Simulation summary

* Si adatom on Ni-terminated δ-Ni2Si(100), without reconstruction, thermodynamically most stable termination: PBEsol + transition-state theory with r2SCAN vibrations (remark: the same calculation in r2SCAN missed its lab check on pure metals' adatoms) log10 of the defect's own diffusion coefficient in cm²/s at 300 °C (along [010]) -10.8, log10 of the surface mass-transport diffusivity δD in cm³/s at 100 °C (along [010], stoichiometric crystal) -30.4, log10 of the surface mass-transport diffusivity δD in cm³/s at 300 °C (along [010], stoichiometric crystal) -23.4, log10 of the surface mass-transport diffusivity δD in cm³/s at 400 °C (along [010], stoichiometric crystal) -21.5